First-principles data

tetragonal Pt9CuSn2 (space group P4/mmm, tetragonal), neutral vacant tin site, 24-atom cell, from the pure elements | r²SCAN | defect formation energy 2.53 eV
trigonal TiSi3TaC5 (space group P3m1, trigonal), neutral interstitial lithium atom, 40-atom cell, from the pure elements | GGA-PBEsol | defect formation energy 0.48 eV
monoclinic CaAg6Al6 (space group C2/m, monoclinic), neutral vacant aluminum site (site 2 of 2), 26-atom cell, from the pure elements | GGA-PBEsol | defect formation energy 0.62 eV
tetragonal Ba2GeTe2F2 (space group P-4m2, tetragonal), neutral vacant fluorine site (site 1 of 2), 28-atom cell, from the pure elements | SevenNet-0 (machine-learned potential) | defect formation energy 4.73 eV